Calculations on the etch step (*Si)2(*SiH)SnF + HF(g) + H2O(g) → (*Si)2SnF2 + *SiH2 + H2O(g) (HF breaking the Sn-Si dimer bond, with H2O as the proton's relay; Sn in place of the reacting Si atom) on (2×1)-reconstructed Si(100) surface with each dimer atom capped by a single H (1.18 nm² supercell) with HSE06-D3(BJ)//r2SCAN+rVV10 with a ωB97M-V cluster correction (remark: r2SCAN+rVV10 missed its lab check on barriers) yield a barrier height ΔE‡ above the adsorbed pre-reaction complex of 1.58 eV, a saddle-point energy relative to the separated-reactant asymptote of 0.60 eV and a ΔE‡_rev (adsorbed products → TS) of 1.51 eV.

With rev-vdW-DF2//r2SCAN+rVV10, we obtain for the reaction Hthd → thd* + H* (by O-H scission, with the H going to the surface's N; Hthd = 2,2,6,6-tetramethyl-3,5-heptanedione (enol)) on bare TiN(100) surface (1.78 nm² surface unit cell) (remark: r2SCAN+rVV10 missed its lab check on barriers; a structure isn't fully relaxed; the path was followed in a higher electronic state) a barrier height measured from the adsorbed state of 0.82 eV and a ΔE‡ relative to the separated reactants of -0.99 eV.